α-quartz SiO2 (P3_221), B_Si–Zr_Si center, charge -1, atom: O with 1 B at 1.46 Å and 1 Zr at 1.89 Å, 1.5 Å from the defect
functional: DFT (r2SCAN)
O Bader charge q (ground state): -1.38 e
defect-induced change in the Bader charge on oxygen: 0.24 e

monoclinic HfO2 (P21/c), Au on Hf's site, charge +1, atom: O with 1 Au at 1.98 Å and 2 Hf at 2.10 to 2.13 Å, 2.0 Å from the defect
functional: DFT (r2SCAN)
O Bader charge q (ground state): -1.02 e
defect-induced change in the Bader charge on oxygen: 0.27 e

a-Al2O3 (7.2 F/nm²), surface O atom (bonded to Al, and to Ta of the adsorbate; 0.5 Å above the adsorbate-free surface's top heavy atom) beside intact adsorbed TaCl5, coverage 0.90 per nm²
functional: r2SCAN on r2SCAN+rVV10 geometries
remark: one small patch, and a learned potential made the glass; the surface is metastable, as it has a lower form; a bond of the surface opens
ground-state QTAIM charge of O: -1.28 e
net Bader charge of the core-ionized oxygen atom, core-hole charge included: -0.78 e

clean amorphous InGaZnO4 surface, surface O atom (bonded to 2 Ga, and to Si of the adsorbate; 0.4 Å below the adsorbate-free surface's top heavy atom) beside reacted SiMe3Cl (split into C3H9Si (on O) and Cl (on Zn)), coverage 0.86 per nm²
functional: r2SCAN on r2SCAN+rVV10 geometries
remark: one small patch, and a learned potential made the glass; other products may be lower
ground-state QTAIM charge of O: -1.44 e
net Bader charge of the core-ionized oxygen atom, core-hole charge included: -0.87 e

monoclinic ZrO2, F_O–Si_Zr center, charge +1, on the O site with 3 Zr at 2.05 to 2.16 Å, atom: O with 1 Si at 1.78 Å and 3 Zr at 2.23 to 2.78 Å, 1.8 Å from the defect
functional: DFT (r2SCAN)
O Bader charge q (ground state): -1.47 e
defect-induced change in the Bader charge on oxygen: -0.11 e